PBEsol + Landauer transport run on C54 TiSi2 (313) twin boundary, with a the shortest axis and c the longest (remark: the same calculation in r2SCAN missed its lab check on pure metals' clean boundaries) finished: specific resistance = 1.80 fΩ m², mean electron reflection probability = 53.5 %, Landauer conductance per area = 0.2979 ×10¹⁵ S/m²
r²SCAN-D4//ωB97X-D3(BJ) run on gaseous C5F10O, name: perfluoro(3-methyl-2-butanone) (remark: not checked against measurements) finished: vertical electron affinity = 0.87 eV, anion vertical detachment energy = 2.42 eV
HSE run on interstitial H near the interface of SiO2 on Si0.75Ge0.25(001) strained to Si, 2.0 Å into the amorphous SiO2 from interface 2, bonded to 1 O at charge +1, bonded to 1 H at charge -1 (remark: one site in one model) finished: net spin moment (charge state +1) = 0.00 μB, length of the H atom's shortest bond, to O (charge state +1) = 0.972 Å, intrinsic atomic orbital (IAO) charge of the H atom (charge state +1) = 0.44 e
r²SCAN-D4//ωB97X-D3(BJ) run on ionizing collision of an electron with a free SnF2Br molecule producing SnF2 + Br⁺ + 2e (remark: not checked against measurements) finished: thermochemical threshold energy at 0 K = 13.13 eV
r²SCAN run on a random zinc-blende Ga0.25Al0.75As alloy finished: lattice constant a = 5.678 Å, mean Al-As bond length = 2.458 Å, mean As-Ga bond length = 2.459 Å
r²SCAN+rVV10 run on Cl-passivated Ge(111), reaction GeH4(g) + Cl* → H* + GeH3Cl(g) (exchange with a surface group; the two bonds swap partners) at a surface Ge atom, 1.25 nm² cell finished: length of the new H-Ge bond in the product = 1.53 Å
r²SCAN run on amorphous InGaZnO_x (In/Ga/Zn molar ratio 1/1/2), Zn atom (bonded to 4 O; 3.69 Å from the defect) at interstitial H (charge -1; as a hydroxyl; nearest metals Ga at 2.4 Å, In at 2.7 Å, In at 2.8 Å, Zn at 3.0 Å and In at 3.0 Å) (remark: such values missed their lab check; a learned potential made the glass; it may ionize in a larger cell; metals trap two of the electrons, and in HSE06 such forms are almost never as stable as charge +1; includes a lasting rearrangement of the glass) finished: quadrupole coupling C_Q of ⁶⁷Zn = 21.8 MHz, field-gradient asymmetry η = 0.83
r²SCAN run on polar orthorhombic (space group No. 29) Hf0.5Zr0.5O2 co-substituted with Y (6.25% of cation sites) and Gd (6.25% of cation sites) plus compensating O-site vacancies (3.12% of O sites), stress-free, one quasi-random Hf14Zr14Y2Gd2O62 cell, single domain, axis 1 the long one and 3 along the polarization as counted from fluorite (remark: not checked against measurements) finished: piezoelectric constant d33 = -0.7 pm/V, piezoelectric constant d31 = 0.6 pm/V, piezoelectric constant d32 = -3.0 pm/V, piezoelectric constant d15 = 2.1 pm/V, piezoelectric constant d24 = 9.3 pm/V, piezoelectric constant d33,f of a clamped film (along c) = -1.60 pm/V
HSE06-D3(BJ)//r²SCAN+rVV10 run on amorphous SiO2 with 4.1×10¹⁴ OH/cm², reaction O-H* + Ru(acac)2(CO)2 → O-Ru(acac)(CO)2* + Hacac (Ru(acac)2(CO)2 = bis(acetylacetonato)dicarbonylruthenium) at a full inhibitor layer of (dimethylamino)trimethylsilane (bound by SiMe3(NMe2) + H* → SiC3H9* + C2H7N; 2.8 per nm²), 1.45 nm² cell (remark: not checked against measurements; from a constrained structure, not a true saddle; one patch of a glass that a learned potential made; the slab has a lower form) finished: transition-state energy (relative to the separated reactants) = 3.39 eV, activation barrier (from the adsorbed state) = 4.28 eV, shift of the transition-state energy by the inhibitor (inhibited less uninhibited surface, each at its best site) = 3.79 eV
HSE06 ΔSCF on r²SCAN+rVV10 geometries run on pristine am-InGaZnO4 surface, Cl atom (bonded to Ga of the surface) of reacted SiCl4 (split into Cl3Si (on O and Zn) and Cl (on Ga)), coverage 0.86 per nm² (remark: not checked against measurements; one small patch, and a learned potential made the glass; other products may be lower) finished: core-level Cl 2p3/2 binding-energy shift (relative to Cl bonded to Si in gaseous SiCl4) = -2.03 eV
harmonic transition-state theory on r²SCAN+rVV10//rev-vdW-DF2 run on surface reaction TaBr* + H* → Ta* + HBr* on the Al-terminated Al3Ta(110) surface (remark: the same calculation in rev-vdW-DF2 missed its lab check on barriers; a lower minimum lies just before the saddle) finished: log10 of the forward rate constant in s⁻¹ (200 °C, per site at unit coverages) = -11.7, log10 of the forward rate constant in s⁻¹ (300 °C, per site at unit coverages) = -7.4, log10 of the forward rate constant in s⁻¹ (400 °C, per site at unit coverages) = -4.3
r²SCAN ΔSCF on r²SCAN+rVV10 geometries run on HfO2(-111) (monoclinic, hydroxylated, 2.3 terminal OH nm⁻² + 2.3 bridging OH nm⁻²), Si atom (in Cl5Si2; bonded to 2 Cl and Si, and to 2 O of the surface) of the adsorbed product of the step O-H* + Si2Cl6 → O-Si(SiCl3)Cl2* + HCl (SiCl3 = trichlorosilyl), coverage 0.76 per nm² (remark: not checked against measurements; the product may have lower forms) finished: core-level Si 2p3/2 binding-energy shift (relative to Si bonded to 3 Cl and Si in gaseous Si2Cl6) = -2.34 eV, initial-state part of the Si 2p3/2 shift (relative to Si bonded to 3 Cl and Si in gaseous Si2Cl6) = -1.21 eV, final-state (screening) part of the Si 2p3/2 shift (relative to Si bonded to 3 Cl and Si in gaseous Si2Cl6) = -1.13 eV
GGA-PBEsol run on amorphous Rh65N35, melt-quenched (remark: some light atoms bonded to each other; partly a metal with trapped N2 molecules; not fully relaxed; a learned potential made the glass) finished: density of states at the Fermi level = 0.77 states/(eV atom)
r²SCAN run on Si-site vacancy at the Pd/Si-terminated surface of the Fe2P-type Pd2Si(0001) slab, ideal cut, lowest-energy termination (remark: not checked against measurements; the crystal distorts easily, so it may depend on the cell) finished: effective formation energy (against the bulk, stoichiometric crystal at 300 °C) = 0.84 eV
LC-ωPBE-D3(BJ)/SMD//B3LYP-D4 run on combined attack of H3PO4 and H3O⁺ on a Si(OH)2F-OSi(OH)3 cluster representing SiO2 with Si–O bond rupture in aqueous medium, 3 further explicit waters, etchant at 1 mol/L, its parts already together, associative path (remark: this method missed its lab check) finished: Gibbs energy barrier at 25 °C (largest rise from the reactants or any minimum reached first) = 51.0 kJ/mol, log10 of the Eyring rate per bond in s⁻¹ (25 °C, 1 mol/L of preassociated etchant) = 3.9
ωB97M-V/SMD//B3LYP-D4 with no outer waters run on uncharged aqueous species [Al(C2H5O7P2)(H2O)4], octahedral, singlet, ligand bound by 2 phosphoryl O, protonated at alcohol O and phosphoryl O; ligand, in any protonation state: 1-hydroxyethane-1,1-diphosphonate finished: intrinsic atomic orbital charge on Al = 1.47 e, intrinsic atomic orbital charge on the 1-hydroxyethane-1,1-diphosphonate ligand = -2.13 e, mean intrinsic atomic orbital charge per water ligand = 0.17 e, intrinsic atomic orbital charge on the most positive H = 0.452 e
r²SCAN run on Cl at 3.2 atoms per nm² sandwiched by CsCl-type RuAl(110) on either side, listed from the bottom up, close-packed rows parallel (remark: an idealized interface) finished: mean Bader charge of the interlayer's Cl atoms = -0.71 e, shortest Cl-Al distance = 2.28 Å, shortest Cl-Ru distance = 2.27 Å
ωB97M-V//ωB97X-D3(BJ) run on gaseous SnMe2(NMe2)⁺, cation of: (dimethylamido)dimethyltin finished: ground-state spin multiplicity = 1
r²SCAN molecular dynamics run on ordered Si0.5Ge0.5 [F-43m], Ge primary knock-on atom (PKA), bonded to 4 Si, 144-atom cell at 0 K, kicked along [1 0.08 0.09], 55° from pointing at a bonded neighbour, on a line that passes 1.4 Å from the Si atom 4.4 Å ahead, one trajectory after a recoil of 20.6 eV finished: distance of the struck atom from its site (at 59.36 fs) = 3.42 Å, distance of the struck atom from its site (at 88.63 fs) = 3.95 Å, distance of the struck atom from its site (at 132.4 fs) = 3.91 Å, distance of the struck atom from its site (at 196.99 fs) = 4.17 Å, distance of the struck atom from its site (at 297.48 fs) = 5.78 Å, distance of the struck atom from its site (at 446.68 fs) = 5.29 Å
r²SCAN+rVV10 run on pristine ruthenium (0001) substrate, N atom (bonded to 2 H and C, and to Ru of the surface) of intact adsorbed tBuNH2, coverage 0.99 per nm² finished: bond length N-H = 1.02 Å, bond length N-C = 1.50 Å, bond length N-Ru (to the surface) = 2.22 Å, height above the adsorbate-free surface's top heavy atom = 2.3 Å
harmonic transition-state theory on rev-vdW-DF2 run on the reaction CH3N(C)CH2CH2NC* → CH3N(C)CH2CHNC* + H* on Al/Co-terminated CoAl(110) (remark: this method missed its lab check on barriers) finished: log10 of the forward rate constant in s⁻¹ (200 °C) = 1.1, log10 of the forward rate constant in s⁻¹ (300 °C) = 3.2, log10 of the forward rate constant in s⁻¹ (400 °C) = 4.8, log10 of the backward rate constant in s⁻¹ (300 °C, per site at unit coverages) = 2.2
GGA-PBEsol run on Sn-doped rutile TiO2 (1 Sn replacing Ti in 8 formula units), (110) film clamped to the lattice of SnO2, space group Cm, the ideal rutile cell's axes a ≤ b, single domain at 0 K and fixed strain (remark: the same calculation in r2SCAN+rVV10 missed its lab check; a very soft mode makes the permittivity uncertain normal to the film; the cell is polar, so this may be a frozen ferroelectric's response; undoped rutile TiO2 comes out much too soft) finished: mean static permittivity = 100, static permittivity normal to the film = 169, static permittivity along a = 106, static permittivity along b = 106, static permittivity along c = 88.4
HSE06-D3(BJ)//r²SCAN+rVV10 run on amorphous Al2O3 with 7.2×10¹⁴ OH/cm², reaction O-H* + MoO2Br2 → O-MoO2Br* + HBr at a full inhibitor layer of bis(dimethylamino)dimethylsilane (bound by SiMe2(NMe2)2 + H* → SiC4H12N* + C2H7N; 1.8 per nm²), 1.11 nm² cell (remark: not checked against measurements; an unconfirmed saddle; one patch of a glass that a learned potential made; the slab has a lower form) finished: transition-state energy (relative to the separated reactants) = -0.56 eV, activation barrier (from the adsorbed state) = 0.97 eV, shift of the transition-state energy by the inhibitor (inhibited less uninhibited surface, each at its best site) = 0.60 eV
optB88-vdW//rev-vdW-DF2 run on CH2CC on the (110) surface of molybdenum (remark: the same calculation in rev-vdW-DF2 missed its lab check) finished: formation energy (against CH4(g) and H2(g)) = 2.40 eV
rev-vdW-DF2 with spin-orbit coupling run on untwisted double-layer MoS2 with staggered AbA BcB stacking order, sites lettered from the bottom, anions in capitals (remark: not checked against measurements) finished: valence band maximum relative to the vacuum above (at Γ) = -5.735 eV, share of the valence band maximum on layer 1 from the bottom = 46 %, share of the valence band maximum on layer 2 from the bottom = 54 %, conduction band minimum relative to the vacuum above (at 0.53 of the way from Γ to K) = -4.500 eV, share of the conduction band minimum on layer 1 from the bottom = 62 %, share of the conduction band minimum on layer 2 from the bottom = 38 %
transition-state theory on RPBE//r²SCAN+rVV10 run on β-Si3N4(0001) terminated with 6.0 NH2/nm² and 6.0 NH/nm², etch step (*N)Si(OH)3 + HF(g) → *NH + SiF(OH)3(g) (HF breaking the last Si-N back bond; once the site has reacted with 2 H2O), 1.50 nm² cell (remark: r2SCAN+rVV10 missed its lab check on barriers; a higher saddle may lie on the way; a lower path may exist) finished: log10 of the rate of crossing the barrier in s⁻¹ (from the gas at 1 Torr, per free site, 250 °C) = -5.8, log10 of the rate of crossing the barrier in s⁻¹ (from the gas at 1 Torr, per free site, 600 °C) = -2.5, log10 of the rate constant of crossing the barrier in s⁻¹ (from the adsorbed state, 25 °C) = -11.3, log10 of the rate constant of crossing the barrier in s⁻¹ (from the adsorbed state, 250 °C) = -0.9, log10 of the rate constant of crossing the barrier in s⁻¹ (from the adsorbed state, 600 °C) = 4.7
r²SCAN run on interstitial H at the coincidence interface of Al3Sc(111) with Ru(0001), one solute atom per 0.87 nm², matched at 3:13 surface cells, rotated by 16.1°, Ru strained by 2.7% and 2.7% (remark: not checked against measurements; an idealized interface, with no sites tried inside the Ru; the conductor would break within itself first) finished: free-surface segregation energy from an interstitial site in bulk Al3Sc (negative if bound) (solute on the Ru fracture surface) = -1.40 eV
ωB97M-V//ωB97X-D3(BJ) run on gaseous SbBr(NH2), name: amidobromoantimony (remark: not checked against measurements) finished: adiabatic ionization energy = 7.27 eV
r²SCAN+rVV10//rev-vdW-DF2 run on CHNH adsorbed on the (110) facet of tetragonal-phase MoSi2 terminated by molybdenum and silicon (remark: the same calculation in rev-vdW-DF2 missed its lab check) finished: formation energy (against CH4(g), NH3(g) and H2(g)) = 0.54 eV
ωB97M-V//ωB97X-D3(BJ) run on the gas-phase dissociation Al(NH2)2⁺ → Al(NH2) + NH2⁺ (remark: not checked against measurements) finished: dissociation energy at 0 K = 7.10 eV
r²SCAN run on polar Pca2₁ phase of HfO2 with 6.25 cat.% Al and compensating vacancies on 1.56% of O sites, clamped to the polar phase's (001) plane at +1% biaxial strain, in its own lowest orientation, one quasi-random Hf30Al2O63 cell (remark: not checked against measurements) finished: energy relative to the polar Pca21 film = -5.2 meV per formula unit
ωB97M-V//r²SCAN+rVV10 run on OH-terminated a-WO3 (4.1 OH/nm²) as a model for tungsten native oxide, reaction O-H* + MoO2Cl2 → O-MoO2Cl* + HCl at a full inhibitor layer of (dimethylamino)trimethylsilane (bound by SiMe3(NMe2) + H* → SiC3H9* + C2H7N; 2.7 per nm²), 1.46 nm² cell (remark: not checked against measurements; one patch of a glass that a learned potential made) finished: reaction energy (from the separated reactants to the separated products) = 1.34 eV